When Se on Si's site next to interstitial N in diamond cubic Si (Fd-3m) (charge +1) is calculated with r²SCAN (remark: such values missed their lab check; one k-point can split like atoms by about 0.3 eV; the frozen core may make Si's shifts 10 to 20% too large), the defect-induced change in the 2p binding energy of one silicon atom 4.2 Å from the center of the defect (initial-state model, relative to the perfect crystal) is 0.98 eV, the initial-state Si 2p core-level shift (CLS) in binding energy vs. pristine bulk, mean over 2 atoms 4.4 Å from the defect centre is 0.39 eV, the defect-induced change in the 2p binding energy of one silicon atom 4.5 Å from the center of the defect (initial-state model, relative to the perfect crystal) is 0.15 eV, the initial-state ΔE$_B$(Si 2p) w.r.t. perfect crystal (avg. of 2 atoms at r = 4.9 Å from defect center, lower-valued of 2 site types at this r) is -0.07 eV, the silicon 2p initial-state chemical shift in binding energy, referenced to the perfect lattice and averaged over the 2 atoms in the higher-valued of 2 distinct sets lying 4.9 Å from the centre of the defect is 0.37 eV and the defect-induced change in the 2p binding energy of one silicon atom 5.6 Å from the center of the defect (initial-state model, relative to the perfect crystal) is 0.18 eV.